r2SCAN gives the (11-22) surface of CoTe (P63/mmc) a surface energy σ of 0.62 J/m2.
r2SCAN+rVV10 predicts that tetragonal HfZrO₄(101) surface (P-4m2) has a surface energy σ of 1.51 J/m2.
r2SCAN predicts that orthorhombic CaCoSi₂(010) surface (Cmcm) (NM calculation) has a surface energy σ of 1.15 J/m2.
r2SCAN predicts that monoclinic Ta₁₂Nb₃Hg₃N₇(001) surface (C2/m) has a surface energy σ of 0.69 J/m2.
r2SCAN predicts that tetragonal ScZr₂N₄(100) surface (I-42d) has a surface energy σ of 1.02 J/m2.
r2SCAN gives monoclinic Co₃NiSi₄(011) surface (Pm) a surface energy σ of 1.96 J/m2.
r2SCAN+rVV10 gives the (210) surface of In4SbAsP2 (C2) a surface energy σ of 0.71 J/m2.
r2SCAN gives rhombohedral SrLaGaTiO₆(2-1-13) surface (R3) a surface energy σ of 1.25 J/m2.
r2SCAN+rVV10 gives the (001) surface of Ba2NbO4 (I4/mmm) a surface energy σ of 0.64 J/m2.
r2SCAN gives orthorhombic MgCd₂BeS₄(221) surface (C222₁) a surface energy σ of 0.42 J/m2.
r2SCAN gives trigonal Hf₃Pd₂CuInSn₂(01-11) surface (P3m1) a surface energy σ of 1.73 J/m2.
r2SCAN predicts that hexagonal YCo₃B₂(0001) surface (P6/mmm) has a surface energy σ of 2.39 J/m2.